Simulation summary

| formula | symmetry | system | lab value | theory | remark | γ$_{surf}$ [J/m2] |
|---|---|---|---|---|---|---|
| MgZnO$_{2}$ | Pmma, No. 51 | (100)-oriented surface, film thickness 19.1 Å | - | HSE12 | doubtful: it includes the strain energy of another functional's geometry | 0.87 |
| BaScCuSe$_{3}$ | P2$_{1}$/m, No. 11 | (010)-oriented surface, film thickness 8.0 Å | - | GGA-PBEsol | - | 0.59 |
| cobalt metagermanate (CoGeO$_{3}$) | C2/c, No. 15 | (001)-oriented surface, film thickness 9.9 Å | - | GAM | doubtful: it includes the strain energy of another functional's geometry | 0.98 |
| Ga2Ti2O7 | P21/c | (010) surface, 9.8 Å film | - | HSEsol | doubtful: it includes the strain energy of another functional's geometry | 1.01 |
| Hf$_{3}$Zr$_{2}$C$_{2}$N$_{3}$ | I4mm, No. 107 | (110)-oriented surface, film thickness 6.8 Å | - | SOGGA | doubtful: it includes the strain energy of another functional's geometry | 1.85 |
| cesium tribromide (CsBr$_{3}$) | R$\bar{3}$m, No. 166 | (11$\bar{2}$0)-oriented surface, film thickness 6.4 Å | - | PET-MAD-S 1.6 (machine-learned potential) | - | 0.08 |
| Mg$_{4}$MnSTe$_{4}$ | I$\bar{4}$, No. 82 | (100)-oriented surface, film thickness 19.7 Å | - | r²SCAN | doubtful: it includes the strain energy of another functional's geometry | 0.70 |
| Ca$_{3}$Mg$_{4}$ | P6$_{3}$/m, No. 176 | (0001)-oriented surface, film thickness 8.2 Å | - | MEAM (force field) | - | 0.46 |
| In$_{2}$Al$_{3}$P$_{3}$Sb$_{2}$ | R3m, No. 160 | (11$\bar{2}$0)-oriented surface, film thickness 8.3 Å | - | r2SCAN+D4 | doubtful: it includes the strain energy of another functional's geometry | 0.62 |
| LaIr$_{2}$SnSb | P4/nmm, No. 129 | (100)-oriented surface, film thickness 4.4 Å | - | rev-vdW-DF2 | doubtful: it includes the strain energy of another functional's geometry | 0.83 |
| Pt | Fm-3m | (111) surface, 9.0 Å film | Pt (Fm-3m): mean surface energy = 2.28 J/m² (polycrystal) | GGA-PBEsol | - | 1.85 |
| Ta2WMo6 | C2/m | (100) surface, 12.2 Å film | - | EAM (force field) | - | 2.59 |